DFT results

RePtB (R-3m, rhombohedral) / DFT (r2SCAN) / enthalpy of formation -0.22 eV atom⁻¹